| formula | space group | case | method | remark | result |
|---|---|---|---|---|---|
| beta-Si3N4 | P63/m | Tc on Si's site, charge +2, spin 1/2, about Cs symmetry, nucleus: Si with 4 N at 1.71 to 1.79 Å, 3.16 Å from the atom with the most spin | HSE | - | spin density integrated over the atom's Voronoi cell 0.005 electrons; PAW-sphere s spin population of the atom 0.001 electrons; l = 1 component of the spin population in the atom's PAW sphere 0.004 electrons; Nd↑ − Nd↓ in the atom's PAW sphere 0.001 electrons |
| O-site N near the a-Al2O3/a-InGaZn4O7 interface | - | 2.2 Å into the amorphous InGaZn4O7 from interface 1, at a site bonded to 4 Zn, Fermi level at the VBM of amorphous InGaZn4O7, against N2 molecules and O2 molecules | HSE | one site in one model; not checked against measurements | E^f (q = +1) 4.03 eV; E^f (q = 0) 4.71 eV; E^f (q = -1) 6.47 eV |
| O vacancy near the o-Hf0.5Zr0.5O2(100)/a-Al2O3 interface | - | 3.3 Å into the orthorhombic Hf0.5Zr0.5O2 from interface 1, at a site bonded to 1 Hf + 2 Zr | HSE | one site in one model; a metastable level; this method missed its lab check | ε_vert(-1 → -2) − E_VBM(orthorhombic Hf0.5Zr0.5O2) 5.88 eV; structural relaxation energy after vertical charging, q = -1 to q = -2 0.75 eV; ε_vert(-2 → -1) − E_VBM(orthorhombic Hf0.5Zr0.5O2) 4.32 eV; structural relaxation energy after vertical charging, q = -2 to q = -1 0.82 eV; ΔQ = (Σ mi ΔR_i²)^½ between charge states -1 and -2 3.9 amu^½ Å |
| Cl in place of Al at the Al3Sc(111)/AlN(000-1) (wurtzite, N-terminated) coincidence interface | - | solute on the most open Al site, one per 1.16 nm², 4:13 cell match, 13.9° rotation, AlN strain 3.2% and 3.2% | r²SCAN | not checked against measurements; an idealized interface, with no sites tried inside the AlN; the solute relaxes over 1 Å off that site | solute segregation energy, referenced to a substitutional site in bulk Al3Sc (negative values favour segregation) -2.29 eV |
| OH⁻-induced Si-H bond rupture in the SiH2(CH3)-H cluster of hydrogen-rich SiC or SiCO in water | - | 3 further explicit waters, etchant at 1 mol/L, an alternative to the lowest path found, associative path | PBE0-D3(BJ)/SMD//B3LYP-D4 | this method missed its lab check | Gibbs free energy of activation ΔG‡ at 25 °C for the greatest climb from the reactants or any previously reached minimum 79.4 kJ mol⁻¹ |
| amorphous Ga-Zn-O with Ga:Zn = 1:1 | - | Zn atom (bonded to 4 O; 3.74 Å from the defect) at an O vacancy (charge 0; the missing O was bonded to 1 Ga and 3 Zn; nearest metals Zn at 1.5 Å, Zn at 1.6 Å, Zn at 1.9 Å, Ga at 1.9 Å and Zn at 3.7 Å) | LAK on r2SCAN geometries | such values missed their lab check; a learned potential made the glass | ⁶⁷Zn quadrupole coupling constant (C_Q) 32.2 MHz |
| monoclinic zirconium dioxide | - | defect pair of a N atom occupying an O lattice site and a Nb atom occupying a Zr lattice site, charge -1, spin 1/2, on the O site with 4 Zr at a mean 2.21 Å, about C1 symmetry, nucleus: O with 1 Nb at 2.03 Å and 2 Zr at 2.08 to 2.14 Å, 2.03 Å from the atom with the most spin | DD-PBE0 on HSE06 geometries | - | ¹⁷O isotropic hyperfine coupling constant 3.59 MHz; axial component of the ¹⁷O hyperfine tensor, (A∥ − A_iso)/2 -3.24 MHz; CQ(¹⁷O) -1.48 MHz; spin density integrated over the atom's Voronoi cell 0.029 electrons |
| InSb(110) clean surface | - | neutral Te atom on Sb's site, 1.80 nm² cell | RPBE//r2SCAN+rVV10 | r2SCAN+rVV10 missed its lab check; may include the trapping of the dopant's carrier | E_seg (layer 6 → top layer), negative if favorable -0.33 eV; E_seg (layer 6 → layer 2), negative if favorable -0.05 eV; segregation energy, 6th atomic layer → 3rd atomic layer (negative = favourable) 0.05 eV; E_seg(6→4), negative = favourable 0.03 eV |